Computed values

With r²SCAN, we obtain for Ti segregant at the Σ3 (112)[1-10] STGB in bcc W (most stable solute configuration, Γ = 1/0.74 atoms/nm²) a d_min(Ti-W) at the Ti solute of 2.76 angstrom, a Bader charge of the Ti solute of 1.30 e, a local magnetic moment of the Ti solute from Hirshfeld analysis of 0.00 μB and a volume of the Voronoi polyhedron around the Ti solute of 16.6 Å3.